Relaxed structures from a DFT study of P on Se's site in free-standing monolayer WSe2 (2H) under 4% biaxial tension

They can include metastable forms and reference structures, such as a clean host or a free molecule. Learned potentials proposed many of the starting structures, and made any amorphous part.

A slab (PSe71W36, charge +2, net moment 1 μB), relaxed in r2SCAN+rVV10:
108
Lattice="20.5869 0 0 -10.2934 17.8287 0 0 0 19" pbc="T T F"
Se 0 1.981 7.859
Se 3.447 1.968 7.896
Se 6.87 1.978 7.899
Se 10.294 1.982 7.9
Se 13.718 1.978 7.898
Se 17.141 1.968 7.896
Se -1.711 4.972 7.896
Se 1.713 4.972 7.896
Se 5.144 4.951 7.901
Se 8.578 4.953 7.899
Se 12.01 4.953 7.899
Se 15.443 4.951 7.9
Se -3.432 7.932 7.899
Se 0 7.936 7.9
Se 3.432 7.932 7.899
Se 6.863 7.923 7.9
Se 10.294 7.924 7.9
Se 13.725 7.923 7.899
Se -5.147 10.895 7.9
Se -1.716 10.899 7.9
Se 1.717 10.899 7.9
Se 5.148 10.895 7.9
Se 8.579 10.896 7.9
Se 12.009 10.896 7.9
Se -6.855 13.862 7.899
Se -3.428 13.865 7.9
Se 0 13.867 7.901
Se 3.429 13.865 7.9
Se 6.856 13.862 7.899
Se 10.294 13.87 7.901
Se -8.559 16.831 7.896
Se -5.136 16.832 7.9
Se -1.712 16.837 7.9
Se 1.713 16.837 7.9
Se 5.137 16.832 7.9
Se 8.56 16.831 7.896
W 10.294 0.001 9.519
W 1.731 2.981 9.514
W 5.155 2.965 9.515
W 8.58 2.972 9.519
W 12.008 2.972 9.519
W 15.433 2.965 9.515
W 18.856 2.98 9.514
W 6.862 5.943 9.518
W 10.294 5.943 9.518
W 13.725 5.943 9.518
W -3.429 5.953 9.515
W 0.001 5.96 9.521
W 3.429 5.953 9.515
W -5.148 8.916 9.519
W -1.717 8.921 9.519
W 1.718 8.921 9.519
W 5.149 8.916 9.519
W 8.578 8.914 9.518
W 12.01 8.914 9.518
W -6.862 11.884 9.519
W -3.431 11.886 9.519
W 0 11.887 9.519
W 3.432 11.886 9.519
W 6.862 11.884 9.519
W 10.294 11.886 9.518
W -8.568 14.854 9.516
W -5.141 14.853 9.52
W -1.714 14.857 9.519
W 1.715 14.857 9.519
W 5.142 14.853 9.519
W 8.568 14.854 9.516
W -6.847 17.82 9.521
W -3.424 17.827 9.519
W 3.425 17.827 9.519
W 6.848 17.82 9.521
W 10.294 17.811 9.514
P 0 1.981 10.818
Se 3.444 1.973 11.134
Se 6.869 1.978 11.139
Se 10.294 1.982 11.138
Se 13.719 1.978 11.138
Se 17.144 1.973 11.134
Se -1.714 4.967 11.134
Se 1.715 4.967 11.134
Se 5.145 4.951 11.134
Se 8.578 4.953 11.137
Se 12.01 4.953 11.137
Se 15.443 4.951 11.134
Se -3.431 7.93 11.138
Se 0 7.939 11.14
Se 3.432 7.931 11.139
Se 6.863 7.923 11.137
Se 10.294 7.924 11.136
Se 13.725 7.923 11.137
Se -5.147 10.895 11.138
Se -1.716 10.899 11.139
Se 1.716 10.899 11.139
Se 5.148 10.895 11.138
Se 8.579 10.895 11.137
Se 12.009 10.895 11.137
Se -6.856 13.863 11.139
Se -3.428 13.865 11.139
Se 0 13.867 11.138
Se 3.429 13.865 11.139
Se 6.857 13.863 11.139
Se 10.294 13.869 11.134
Se -8.564 16.832 11.134
Se -5.134 16.831 11.141
Se -1.712 16.837 11.139
Se 1.713 16.837 11.139
Se 5.135 16.831 11.14
Se 8.565 16.832 11.134

A slab (PSe71W36, charge +1), relaxed in r2SCAN+rVV10:
108
Lattice="20.5869 0 0 -10.2934 17.8287 0 0 0 19" pbc="T T F"
Se 0.001 1.98 7.849
Se 3.441 1.967 7.912
Se 6.871 1.976 7.91
Se 10.294 1.979 7.907
Se 13.717 1.976 7.91
Se 17.147 1.967 7.912
Se -1.708 4.967 7.912
Se 1.709 4.967 7.912
Se 5.146 4.951 7.91
Se 8.579 4.952 7.907
Se 12.009 4.952 7.907
Se 15.441 4.952 7.91
Se -3.431 7.933 7.91
Se 0 7.939 7.909
Se 3.432 7.933 7.91
Se 6.863 7.924 7.907
Se 10.294 7.923 7.908
Se 13.724 7.924 7.907
Se -5.145 10.896 7.907
Se -1.714 10.901 7.907
Se 1.715 10.901 7.907
Se 5.146 10.896 7.907
Se 8.578 10.894 7.907
Se 12.009 10.894 7.907
Se -6.854 13.861 7.91
Se -3.425 13.864 7.907
Se 0 13.866 7.907
Se 3.426 13.864 7.907
Se 6.855 13.861 7.91
Se 10.294 13.867 7.91
Se -8.561 16.836 7.912
Se -5.133 16.83 7.909
Se -1.71 16.834 7.907
Se 1.711 16.834 7.907
Se 5.134 16.83 7.909
Se 8.562 16.836 7.912
W 0.001 0.013 9.524
W -1.703 2.964 9.524
W 1.704 2.964 9.524
W 5.154 2.965 9.525
W 8.583 2.971 9.528
W 12.005 2.971 9.528
W 15.434 2.965 9.524
W 6.861 5.941 9.527
W 10.294 5.942 9.528
W 13.727 5.941 9.527
W -3.428 5.951 9.524
W 0.001 5.965 9.531
W 3.429 5.951 9.525
W -5.148 8.918 9.528
W -1.716 8.924 9.529
W 1.717 8.924 9.529
W 5.149 8.918 9.528
W 8.578 8.914 9.528
W 12.01 8.914 9.528
W -6.859 11.881 9.528
W -3.429 11.886 9.528
W 0.001 11.889 9.529
W 3.43 11.886 9.528
W 6.86 11.881 9.528
W 10.294 11.888 9.527
W -8.568 14.854 9.525
W -5.138 14.851 9.529
W -1.712 14.855 9.529
W 1.713 14.855 9.529
W 5.139 14.851 9.529
W 8.569 14.854 9.525
W -6.842 17.817 9.532
W -3.422 17.824 9.529
W 0 17.827 9.528
W 3.423 17.824 9.529
W 6.843 17.817 9.531
P 0.001 1.98 10.889
Se 3.439 1.974 11.138
Se 6.871 1.977 11.147
Se 13.717 1.978 11.146
Se 17.149 1.974 11.138
Se -1.713 4.962 11.139
Se 1.713 4.962 11.138
Se 5.145 4.951 11.144
Se 8.578 4.952 11.148
Se 12.009 4.952 11.148
Se 15.442 4.951 11.144
Se -3.432 7.932 11.146
Se 3.433 7.932 11.146
Se 6.863 7.923 11.148
Se 10.294 7.923 11.147
Se 13.725 7.923 11.148
Se 8.579 10.895 11.148
Se 12.009 10.895 11.148
Se -6.855 13.861 11.147
Se 6.856 13.861 11.146
Se 10.294 13.868 11.144
Se -8.568 16.835 11.139
Se 8.569 16.835 11.138
Se 10.294 1.98 11.15
Se 0 7.944 11.151
Se -5.145 10.895 11.15
Se -1.715 10.902 11.151
Se 1.716 10.902 11.151
Se 5.146 10.895 11.15
Se -3.425 13.863 11.151
Se 0.001 13.866 11.15
Se 3.426 13.863 11.151
Se -5.129 16.828 11.151
Se -1.709 16.834 11.151
Se 1.71 16.835 11.151
Se 5.13 16.828 11.151

A slab (PSe71W36, charge +1), relaxed in r2SCAN+rVV10:
108
Lattice="20.5869 0 0 -10.2934 17.8287 0 0 0 19" pbc="T T F"
Se 0 1.981 7.848
Se 3.441 1.968 7.913
Se 6.871 1.976 7.91
Se 10.294 1.979 7.907
Se 13.717 1.976 7.91
Se 17.146 1.968 7.913
Se -1.708 4.968 7.913
Se 1.709 4.968 7.913
Se 5.146 4.952 7.91
Se 8.579 4.953 7.908
Se 12.009 4.953 7.908
Se 15.441 4.952 7.91
Se -3.431 7.933 7.91
Se 0 7.94 7.909
Se 3.432 7.933 7.91
Se 6.863 7.924 7.908
Se 10.294 7.924 7.908
Se 13.724 7.924 7.908
Se -5.145 10.896 7.907
Se -1.715 10.902 7.907
Se 1.715 10.902 7.907
Se 5.146 10.896 7.907
Se 8.578 10.895 7.908
Se 12.009 10.895 7.908
Se -6.854 13.862 7.911
Se -3.425 13.864 7.907
Se 0 13.867 7.907
Se 3.426 13.864 7.907
Se 6.855 13.862 7.911
Se 10.294 13.868 7.91
Se -8.561 16.837 7.913
Se -5.133 16.831 7.909
Se -1.71 16.835 7.907
Se 1.711 16.835 7.907
Se 5.134 16.831 7.909
Se 8.562 16.837 7.913
W 0 0.015 9.525
W 10.294 -0.001 9.529
W -1.703 2.964 9.525
W 1.703 2.964 9.525
W 5.153 2.965 9.525
W 8.583 2.971 9.528
W 12.005 2.971 9.528
W 15.434 2.965 9.525
W 6.861 5.942 9.527
W 10.294 5.943 9.528
W 13.727 5.942 9.527
W -3.429 5.952 9.525
W 0 5.966 9.532
W 3.429 5.952 9.525
W -5.149 8.919 9.528
W -1.716 8.924 9.529
W 1.717 8.924 9.529
W 5.149 8.919 9.528
W 8.578 8.915 9.528
W 12.009 8.915 9.528
W -6.859 11.882 9.528
W -3.43 11.887 9.529
W 0 11.889 9.529
W 3.43 11.887 9.529
W 6.86 11.882 9.528
W 10.294 11.888 9.527
W -8.569 14.855 9.525
W -5.138 14.852 9.53
W -1.712 14.856 9.53
W 1.713 14.856 9.53
W 5.139 14.852 9.53
W 8.57 14.855 9.525
W -6.842 17.817 9.532
W -3.422 17.825 9.53
W 3.423 17.825 9.53
W 6.843 17.817 9.532
P 0 1.981 10.89
Se 3.438 1.974 11.139
Se 6.871 1.978 11.147
Se 13.717 1.978 11.147
Se 17.149 1.974 11.139
Se -1.713 4.962 11.139
Se 1.713 4.962 11.139
Se 5.145 4.952 11.144
Se 8.578 4.953 11.148
Se 12.009 4.953 11.148
Se 15.442 4.952 11.144
Se -3.432 7.932 11.147
Se 3.433 7.932 11.147
Se 6.863 7.924 11.148
Se 10.294 7.924 11.148
Se 13.725 7.924 11.148
Se 8.579 10.895 11.148
Se 12.009 10.895 11.148
Se -6.855 13.862 11.147
Se 6.856 13.862 11.147
Se 10.294 13.869 11.144
Se -8.568 16.836 11.139
Se 8.569 16.836 11.139
Se 10.294 1.98 11.151
Se 0 7.944 11.152
Se -5.146 10.896 11.151
Se -1.715 10.902 11.151
Se 1.716 10.902 11.151
Se 5.147 10.896 11.151
Se -3.425 13.863 11.151
Se 0 13.867 11.151
Se 3.426 13.863 11.151
Se -5.129 16.828 11.152
Se -1.709 16.835 11.151
Se 1.71 16.835 11.151
Se 5.13 16.828 11.152

A slab (PSe71W36, net moment 1 μB), relaxed in r2SCAN+rVV10:
108
Lattice="20.5869 0 0 -10.2934 17.8287 0 0 0 19" pbc="T T F"
Se 0 1.98 7.845
Se 3.44 1.969 7.904
Se 6.868 1.977 7.909
Se 10.294 1.979 7.911
Se 13.72 1.976 7.91
Se 17.147 1.967 7.906
Se -1.708 4.966 7.905
Se 1.708 4.967 7.905
Se 5.144 4.951 7.907
Se 8.578 4.952 7.91
Se 12.01 4.951 7.91
Se 15.443 4.95 7.908
Se -3.43 7.929 7.91
Se 0.001 7.937 7.908
Se 3.431 7.93 7.91
Se 6.863 7.924 7.91
Se 10.294 7.924 7.91
Se 13.726 7.924 7.91
Se -5.145 10.895 7.91
Se -1.714 10.899 7.911
Se 1.716 10.9 7.912
Se 5.146 10.896 7.911
Se 8.578 10.895 7.91
Se 12.009 10.896 7.91
Se -6.856 13.864 7.909
Se -3.426 13.864 7.911
Se 0.001 13.866 7.912
Se 3.428 13.865 7.912
Se 6.856 13.863 7.91
Se 10.294 13.87 7.908
Se -8.562 16.837 7.904
Se -5.135 16.832 7.906
Se -1.712 16.835 7.911
Se 1.712 16.835 7.912
Se 5.135 16.83 7.909
Se 8.561 16.836 7.906
W 0 0.017 9.514
W 10.293 -0.001 9.533
W -1.7 2.961 9.515
W 1.699 2.963 9.515
W 5.149 2.967 9.523
W 8.58 2.97 9.53
W 12.008 2.97 9.531
W 15.439 2.966 9.525
W -3.427 5.946 9.524
W 3.428 5.946 9.524
W 6.86 5.941 9.528
W 10.294 5.942 9.53
W 13.728 5.941 9.529
W 0 5.96 9.528
W -5.146 8.916 9.53
W -1.714 8.919 9.531
W 1.715 8.92 9.531
W 5.147 8.916 9.531
W 8.579 8.914 9.53
W 12.01 8.914 9.53
W -6.86 11.885 9.53
W -3.43 11.886 9.532
W 0.001 11.887 9.534
W 3.431 11.886 9.533
W 6.861 11.884 9.531
W 10.293 11.889 9.529
W -8.572 14.858 9.523
W -5.141 14.855 9.53
W -1.713 14.856 9.533
W 1.714 14.856 9.534
W 5.142 14.854 9.532
W 8.573 14.857 9.525
W -6.848 17.821 9.526
W -3.426 17.825 9.53
W 3.427 17.824 9.532
W 6.848 17.82 9.528
P -0.001 1.98 10.918
Se 3.427 1.976 11.138
Se 6.863 1.979 11.149
Se 13.725 1.978 11.15
Se 17.161 1.975 11.14
Se 5.141 4.949 11.145
Se 15.446 4.949 11.146
Se -1.708 4.95 11.139
Se 1.709 4.951 11.139
Se 8.577 4.952 11.15
Se -3.429 7.924 11.15
Se 3.431 7.925 11.149
Se 12.008 10.897 11.15
Se -6.86 13.867 11.149
Se 10.294 13.873 11.145
Se -8.575 16.845 11.137
Se 8.576 16.844 11.139
Se 10.294 1.981 11.153
Se 12.011 4.952 11.15
Se 0 7.934 11.153
Se 6.863 7.922 11.15
Se 10.294 7.924 11.151
Se 13.726 7.922 11.15
Se -5.146 10.895 11.152
Se -1.715 10.897 11.154
Se 1.716 10.897 11.154
Se 5.148 10.895 11.154
Se 8.579 10.896 11.15
Se -3.429 13.865 11.154
Se 0 13.866 11.155
Se 3.429 13.865 11.155
Se 6.861 13.866 11.15
Se -5.139 16.834 11.152
Se -1.714 16.837 11.154
Se 1.713 16.836 11.155
Se 5.138 16.832 11.154

A slab (PSe71W36, charge +1), relaxed in HSE06:
108
Lattice="20.5122 0 0 -10.2561 17.7641 0 0 0 19" pbc="T T F"
Se 0 1.974 7.862
Se 3.44 1.959 7.904
Se 6.851 1.969 7.9
Se 10.256 1.973 7.897
Se 13.662 1.969 7.9
Se 17.072 1.959 7.904
Se 5.128 4.934 7.904
Se 8.548 4.936 7.897
Se 11.964 4.936 7.897
Se 15.384 4.934 7.904
Se -1.707 4.96 7.904
Se 1.708 4.96 7.904
Se -3.421 7.908 7.9
Se 0 7.913 7.902
Se 3.421 7.909 7.9
Se 6.839 7.895 7.897
Se 10.256 7.895 7.897
Se 13.673 7.895 7.897
Se -5.127 10.856 7.897
Se -1.709 10.863 7.897
Se 1.709 10.863 7.897
Se 5.128 10.856 7.897
Se 8.548 10.854 7.897
Se 11.965 10.854 7.897
Se -6.827 13.807 7.9
Se -3.413 13.813 7.897
Se 0 13.816 7.897
Se 3.413 13.813 7.897
Se 6.827 13.808 7.9
Se 10.256 13.817 7.904
Se -8.523 16.766 7.904
Se -5.112 16.768 7.902
Se -1.703 16.774 7.897
Se 1.704 16.774 7.897
Se 5.112 16.768 7.902
Se 8.524 16.766 7.904
W 10.256 -0.001 9.516
W 1.732 2.973 9.52
W 5.143 2.951 9.516
W 8.553 2.962 9.516
W 11.96 2.962 9.516
W 15.37 2.951 9.516
W 18.78 2.974 9.52
W -3.418 5.938 9.516
W 0 5.947 9.524
W 3.418 5.939 9.516
W 6.838 5.922 9.516
W 10.256 5.922 9.515
W 13.674 5.922 9.516
W -5.132 8.886 9.516
W -1.712 8.894 9.518
W 1.712 8.894 9.518
W 5.132 8.886 9.516
W 8.547 8.882 9.515
W 11.965 8.882 9.515
W -6.835 11.837 9.516
W -3.418 11.843 9.516
W 0 11.846 9.516
W 3.418 11.843 9.516
W 6.835 11.837 9.516
W 10.256 11.842 9.516
W -8.531 14.795 9.516
W -5.118 14.795 9.518
W -1.706 14.801 9.516
W 1.707 14.802 9.516
W 5.119 14.795 9.518
W 8.532 14.795 9.516
W 10.256 17.738 9.52
W -6.815 17.751 9.524
W -3.406 17.76 9.518
W 3.407 17.76 9.518
W 6.815 17.751 9.524
P 0 1.974 10.77
Se 3.447 1.962 11.131
Se 6.853 1.969 11.135
Se 10.256 1.973 11.136
Se 13.659 1.969 11.135
Se 17.066 1.962 11.131
Se 5.131 4.936 11.131
Se 8.549 4.936 11.134
Se 11.964 4.936 11.134
Se 15.382 4.936 11.131
Se -1.713 4.964 11.131
Se 1.713 4.964 11.131
Se -3.423 7.911 11.135
Se 0 7.922 11.138
Se 3.423 7.911 11.135
Se 6.84 7.896 11.134
Se 10.256 7.895 11.133
Se 13.673 7.896 11.134
Se -5.128 10.856 11.136
Se -1.709 10.864 11.136
Se 1.71 10.864 11.137
Se 5.128 10.856 11.136
Se 8.547 10.853 11.134
Se 11.965 10.853 11.134
Se -6.826 13.805 11.135
Se -3.411 13.812 11.136
Se 0 13.816 11.135
Se 3.412 13.812 11.136
Se 6.826 13.805 11.135
Se 10.256 13.814 11.131
Se -8.523 16.759 11.131
Se -5.104 16.763 11.138
Se -1.701 16.773 11.136
Se 1.702 16.773 11.136
Se 5.105 16.763 11.138
Se 8.523 16.759 11.131

A slab (PSe71W36, net moment 1 μB), relaxed in HSE06:
108
Lattice="20.5122 0 0 -10.2561 17.7641 0 0 0 19" pbc="T T F"
Se 0 1.974 7.857
Se 3.431 1.961 7.9
Se 6.843 1.97 7.906
Se 10.256 1.973 7.906
Se 13.669 1.97 7.905
Se 17.08 1.96 7.899
Se 5.126 4.933 7.906
Se 8.547 4.934 7.906
Se 11.965 4.934 7.906
Se 15.386 4.933 7.905
Se -1.704 4.953 7.898
Se 1.704 4.953 7.899
Se -3.419 7.901 7.905
Se 0 7.907 7.904
Se 3.419 7.902 7.905
Se 6.837 7.895 7.906
Se 10.256 7.895 7.906
Se 13.675 7.895 7.906
Se -5.127 10.856 7.906
Se -1.709 10.86 7.906
Se 1.709 10.86 7.905
Se 5.127 10.856 7.905
Se 8.547 10.856 7.906
Se 11.966 10.856 7.906
Se -6.832 13.813 7.906
Se -3.416 13.815 7.907
Se -0.001 13.817 7.906
Se 3.415 13.814 7.905
Se 6.832 13.813 7.905
Se 10.256 13.819 7.905
Se -8.529 16.773 7.9
Se -5.118 16.771 7.906
Se -1.707 16.775 7.907
Se 1.705 16.775 7.906
Se 5.117 16.77 7.904
Se 8.528 16.772 7.899
W -0.001 -0.001 9.508
W 10.256 -0.001 9.524
W -1.711 2.961 9.506
W 1.71 2.962 9.508
W 5.131 2.955 9.519
W 8.548 2.96 9.524
W 11.964 2.959 9.523
W 15.381 2.955 9.518
W -3.415 5.926 9.518
W -0.001 5.937 9.521
W 3.415 5.927 9.518
W 6.836 5.92 9.522
W 10.256 5.921 9.523
W 13.677 5.92 9.522
W -5.128 8.884 9.523
W -1.709 8.888 9.523
W 1.709 8.888 9.523
W 5.128 8.884 9.523
W 8.547 8.882 9.523
W 11.966 8.882 9.523
W -6.836 11.842 9.524
W -3.418 11.843 9.524
W 0 11.845 9.524
W 3.418 11.843 9.523
W 6.836 11.841 9.523
W 10.256 11.844 9.522
W -8.541 14.803 9.519
W -5.123 14.8 9.525
W -1.708 14.802 9.525
W 1.707 14.802 9.524
W 5.123 14.8 9.522
W 8.54 14.803 9.518
W -6.825 17.757 9.522
W -3.414 17.761 9.525
W 3.413 17.761 9.523
W 6.824 17.756 9.52
P -0.001 1.974 10.879
Se 3.419 1.968 11.132
Se 6.839 1.972 11.14
Se 10.256 1.973 11.142
Se 13.673 1.971 11.139
Se 17.094 1.967 11.13
Se -1.704 4.937 11.131
Se 1.704 4.939 11.131
Se 5.123 4.933 11.135
Se 8.546 4.935 11.14
Se 11.967 4.934 11.139
Se 15.389 4.931 11.135
Se -3.418 7.897 11.139
Se 0 7.906 11.141
Se 3.418 7.898 11.139
Se 6.837 7.894 11.139
Se 10.256 7.895 11.14
Se 13.676 7.894 11.139
Se -5.128 10.855 11.142
Se -1.709 10.858 11.142
Se 1.71 10.859 11.141
Se 5.128 10.856 11.141
Se 8.547 10.856 11.139
Se 11.965 10.856 11.14
Se -6.835 13.816 11.14
Se -3.416 13.815 11.143
Se 0 13.816 11.142
Se 3.416 13.815 11.141
Se 6.834 13.815 11.139
Se 10.256 13.821 11.136
Se -8.542 16.78 11.132
Se -5.12 16.772 11.142
Se -1.707 16.775 11.143
Se 1.707 16.775 11.142
Se 5.119 16.771 11.14
Se 8.54 16.78 11.131

A slab (PSe71W36, charge -1), relaxed in r2SCAN+rVV10:
108
Lattice="20.5869 0 0 -10.2934 17.8287 0 0 0 19" pbc="T T F"
Se 0.001 1.98 7.832
Se 3.431 1.972 7.906
Se 6.863 1.976 7.919
Se 10.294 1.978 7.924
Se 13.724 1.976 7.919
Se 17.156 1.971 7.905
Se 8.578 4.95 7.924
Se 12.01 4.95 7.923
Se -1.707 4.956 7.905
Se 1.708 4.956 7.906
Se 5.145 4.951 7.913
Se 15.443 4.95 7.913
Se -3.427 7.926 7.919
Se 0.001 7.931 7.915
Se 3.429 7.926 7.92
Se 6.861 7.925 7.924
Se 10.294 7.924 7.924
Se 13.727 7.924 7.923
Se -5.144 10.896 7.924
Se -1.714 10.897 7.925
Se 1.715 10.898 7.925
Se 5.145 10.896 7.924
Se 8.576 10.897 7.924
Se 12.011 10.897 7.924
Se -6.858 13.868 7.92
Se -3.428 13.866 7.925
Se 0 13.866 7.927
Se 3.429 13.866 7.925
Se 6.859 13.868 7.92
Se 10.294 13.869 7.914
Se -8.569 16.843 7.906
Se -5.14 16.834 7.915
Se -1.714 16.835 7.926
Se 1.713 16.835 7.925
Se 5.141 16.834 7.915
Se 8.57 16.842 7.906
W 10.293 -0.001 9.546
W 0.002 0.052 9.507
W -1.67 2.944 9.507
W 1.67 2.945 9.508
W 5.142 2.97 9.53
W 8.577 2.967 9.543
W 12.011 2.967 9.542
W 15.446 2.969 9.529
W -3.427 5.938 9.529
W 0 5.948 9.528
W 3.428 5.938 9.53
W 6.858 5.94 9.539
W 10.294 5.942 9.543
W 13.729 5.94 9.539
W -5.142 8.914 9.542
W -1.712 8.914 9.541
W 1.713 8.914 9.541
W 5.143 8.915 9.543
W 8.578 8.914 9.543
W 12.01 8.914 9.543
W -6.859 11.888 9.543
W -3.43 11.886 9.546
W 0.001 11.887 9.547
W 3.431 11.886 9.546
W 6.86 11.888 9.543
W 10.293 11.891 9.54
W -8.578 14.863 9.53
W -5.144 14.86 9.541
W -1.714 14.856 9.547
W 1.714 14.856 9.547
W 5.145 14.859 9.541
W 8.58 14.862 9.53
W -6.857 17.826 9.528
W -3.432 17.826 9.541
W 3.432 17.825 9.541
W 6.858 17.826 9.528
P -0.001 1.98 11.038
Se 3.399 1.984 11.139
Se 17.19 1.984 11.139
Se -1.702 4.921 11.139
Se 1.702 4.922 11.14
Se -8.596 16.866 11.139
Se 8.598 16.865 11.139
Se 6.851 1.98 11.158
Se 10.294 1.981 11.164
Se 13.736 1.98 11.158
Se 5.136 4.946 11.153
Se 15.452 4.945 11.152
Se 8.574 4.95 11.16
Se 12.013 4.95 11.16
Se -3.424 7.913 11.158
Se 0.001 7.916 11.159
Se 3.426 7.914 11.158
Se 6.859 7.921 11.161
Se 10.294 7.923 11.163
Se 13.729 7.921 11.16
Se -5.146 10.895 11.164
Se -1.715 10.892 11.165
Se 1.716 10.893 11.165
Se 5.147 10.895 11.164
Se 8.578 10.899 11.161
Se 12.009 10.899 11.161
Se -6.867 13.876 11.158
Se -3.432 13.867 11.165
Se 0 13.866 11.168
Se 3.433 13.868 11.165
Se 6.868 13.876 11.158
Se 10.294 13.88 11.153
Se -5.153 16.842 11.159
Se -1.718 16.839 11.165
Se 1.717 16.839 11.165
Se 5.153 16.841 11.159

A slab (PSe71W36, charge -1), relaxed in HSE06:
108
Lattice="20.5122 0 0 -10.2561 17.7641 0 0 0 19" pbc="T T F"
Se 0.001 1.974 7.839
Se 3.419 1.964 7.908
Se 6.837 1.97 7.922
Se 10.257 1.971 7.926
Se 13.676 1.97 7.922
Se 17.094 1.964 7.909
Se -1.701 4.939 7.909
Se 1.701 4.939 7.909
Se 5.126 4.933 7.916
Se 8.546 4.932 7.925
Se 11.967 4.932 7.925
Se 15.387 4.933 7.917
Se -3.415 7.896 7.922
Se 0 7.901 7.918
Se 3.416 7.896 7.922
Se 6.835 7.895 7.925
Se 10.256 7.895 7.925
Se 13.677 7.895 7.925
Se -5.126 10.857 7.925
Se -1.708 10.858 7.927
Se 1.709 10.857 7.927
Se 5.126 10.857 7.926
Se 8.545 10.858 7.925
Se 11.967 10.858 7.925
Se -6.835 13.819 7.922
Se -3.417 13.816 7.926
Se 0 13.816 7.927
Se 3.417 13.816 7.927
Se 6.835 13.819 7.922
Se 10.256 13.819 7.916
Se -8.539 16.782 7.908
Se -5.122 16.774 7.917
Se -1.708 16.775 7.926
Se 1.709 16.775 7.927
Se 5.123 16.774 7.918
Se 8.538 16.782 7.909
W 0 0.049 9.506
W 10.256 -0.001 9.543
W -1.666 2.936 9.506
W 1.667 2.936 9.506
W 5.122 2.96 9.529
W 8.546 2.957 9.54
W 11.967 2.957 9.541
W 15.391 2.96 9.53
W -3.415 5.916 9.53
W 0 5.926 9.528
W 3.416 5.916 9.53
W 6.833 5.918 9.537
W 10.256 5.92 9.54
W 13.679 5.919 9.538
W -5.124 8.882 9.54
W -1.706 8.882 9.54
W 1.706 8.882 9.54
W 5.124 8.882 9.541
W 8.546 8.882 9.541
W 11.966 8.882 9.54
W -6.835 11.846 9.54
W -3.418 11.843 9.543
W 0 11.844 9.544
W 3.418 11.843 9.543
W 6.835 11.845 9.541
W 10.256 11.848 9.537
W -8.549 14.809 9.529
W -5.127 14.806 9.539
W -1.708 14.803 9.544
W 1.708 14.802 9.544
W 5.127 14.806 9.54
W 8.549 14.809 9.53
W -6.833 17.761 9.527
W -3.42 17.761 9.539
W 3.421 17.761 9.54
W 6.833 17.762 9.528
P 0 1.973 11.04
Se 3.385 1.976 11.136
Se 17.129 1.977 11.136
Se -1.695 4.903 11.136
Se 1.695 4.903 11.136
Se 5.118 4.928 11.149
Se 15.395 4.928 11.149
Se 10.256 13.829 11.149
Se -8.567 16.806 11.136
Se 8.567 16.805 11.136
Se 6.826 1.974 11.152
Se 10.256 1.973 11.158
Se 13.687 1.974 11.153
Se 8.543 4.933 11.154
Se 11.969 4.933 11.155
Se -3.413 7.885 11.153
Se 0 7.888 11.155
Se 3.413 7.885 11.153
Se 6.834 7.892 11.155
Se 10.256 7.895 11.156
Se 13.678 7.893 11.155
Se -5.128 10.856 11.158
Se -1.709 10.854 11.158
Se 1.709 10.854 11.158
Se 5.128 10.856 11.158
Se 8.547 10.86 11.155
Se 11.965 10.86 11.154
Se -6.843 13.826 11.152
Se -3.421 13.818 11.158
Se 0 13.816 11.161
Se 3.42 13.818 11.159
Se 6.843 13.826 11.153
Se -5.134 16.781 11.154
Se -1.711 16.778 11.158
Se 1.711 16.778 11.159
Se 5.134 16.781 11.155
